DFT results

At the PET-OMAD-S (machine-learned potential) level, Cd4S2SeTe [R3m, #160] (under uniaxial strain of -0.75% in the [1-100] direction) (remark: without LO-TO splitting) shows a highest zone-center phonon frequency of 288 cm⁻¹.